DFT results

| compound | method | remark | result |
|---|---|---|---|
| one W atom on free-standing pristine monolayer 1T-HfSe2 | rev-vdW-DF2 on r²SCAN+rVV10 geometries | not checked against measurements | permeation barrier across the sheet, referenced to the landing site 1.36 eV |
| one Ga atom on free-standing graphene with a divacancy rebuilt as three pentagons and three heptagons | r²SCAN+rVV10 | not checked against measurements | permeation barrier across the sheet, referenced to the landing site 5.22 eV |
| single Bi atom on freestanding InSe monolayer with one Se vacancy in the top Se layer | rev-vdW-DF2 on r²SCAN+rVV10 geometries | not checked against measurements; the path crosses beside the opening; may not be converged; from below, a trap on the path costs more to leave | Ea for penetration of the sheet from above, from the landing site 2.92 eV; energy barrier for penetration through the sheet from below, measured from the landing site 1.00 eV |
| single Rh atom on freestanding 1H-TaS2 monolayer with one S vacancy in the top S layer | RPBE on rev-vdW-DF2 geometries | not checked against measurements | Ea for penetration of the sheet from above, from the landing site 2.04 eV; energy barrier for penetration through the sheet from below, measured from the landing site 2.00 eV |
| single Al atom on freestanding 1H-phase NbS2 monolayer with two S vacancies on opposite faces at nearest sites | rev-vdW-DF2 | not checked against measurements | permeation barrier across the sheet, referenced to the landing site 1.68 eV |
| single Cr adatom on a free-standing pristine 1H-WS2 monolayer | HSE06+rVV10 on r²SCAN+rVV10 geometries | not checked against measurements; assumes that the spin changes freely | permeation barrier across the sheet, referenced to the landing site 4.26 eV |
| one Y atom on free-standing monolayer 1H-WS2 with one W vacancy | HSE06+rVV10 on r²SCAN+rVV10 geometries | not checked against measurements; a trap on the path costs more to leave; leaving the opening costs more | permeation barrier across the sheet, referenced to the landing site 0.00 eV |
| isolated Cr atom on substrate-free 1H-WSe2 single layer with a same-side Se vacancy pair on nearest-neighbour sites of the upper face | HSE06+rVV10 on r²SCAN+rVV10 geometries | not checked against measurements; assumes that the spin changes freely | Ea for penetration of the sheet from above, from the landing site 3.53 eV; energy barrier for penetration through the sheet from below, measured from the landing site 1.98 eV |
| single Rh atom on freestanding 1H-MoSe2 monolayer with two adjacent Se column vacancies (four Se atoms missing) | HSE06+rVV10 on r²SCAN+rVV10 geometries | not checked against measurements; leaving the opening costs more | permeation barrier across the sheet, referenced to the landing site 0.32 eV |
| one Na atom on free-standing graphene with a single C vacancy whose 3 rim atoms are replaced by N | HSE06+rVV10 on r²SCAN+rVV10 geometries | not checked against measurements | permeation barrier across the sheet, referenced to the landing site 4.59 eV |
| single Bi atom on freestanding pristine monolayer TiS2 in the 1T phase | HSE06+rVV10 on r²SCAN+rVV10 geometries | not checked against measurements; assumes that the spin changes freely | permeation barrier across the sheet, referenced to the landing site 3.53 eV |
| one Cu atom on free-standing monolayer 1H-MoSe2 with one Se vacancy in the upper face | RPBE on r²SCAN+rVV10 geometries | not checked against measurements | Ea for penetration of the sheet from above, from the landing site 3.67 eV; energy barrier for penetration through the sheet from below, measured from the landing site 2.25 eV |
| single Li adatom on a free-standing pristine 1H-MoS2 monolayer | RPBE on r²SCAN+rVV10 geometries | not checked against measurements | permeation barrier across the sheet, referenced to the landing site 4.32 eV |
| one K adatom on free-standing monolayer 1H-MoS2 with a 21.8° pentagon-heptagon tilt boundary containing S-S bonds | r²SCAN+rVV10 | not checked against measurements; assumes that the spin changes freely | permeation barrier across the sheet, referenced to the landing site 6.87 eV |
| In adatom on a free-standing 1T-HfSe2 monolayer containing a single top-layer Se vacancy | HSE06+rVV10 on r²SCAN+rVV10 geometries | not checked against measurements; assumes that the spin changes freely | Ea for penetration of the sheet from above, from the landing site 3.00 eV; energy barrier for penetration through the sheet from below, measured from the landing site 2.61 eV |
| one W atom on a free-standing 1H-MoS2 sheet missing one complete MoS_6 trigonal prism | HSE06+rVV10 on r²SCAN+rVV10 geometries | not checked against measurements; the empty opening is metastable; a trap on the path costs more to leave; assumes that the spin changes freely; leaving the opening costs more | permeation barrier across the sheet, referenced to the landing site 0.50 eV |